DFT results

Compound	Case	Functional	Remark	Shift of the vacuum level by the adsorbate (relative to the adsorbate-free surface) [eV]
amorphous SiO<sub>2</sub> surface at a coverage of 4.1 F atoms per nm²	reacted Hf(OMe)4 (split into C3H9HfO3 (on O) and CH3O (on Si)), coverage = 0.69/nm2	r2SCAN on r2SCAN+rVV10 geometries	one small patch, and a learned potential made the glass; the surface is metastable, as it has a lower form; other products may be lower	-0.52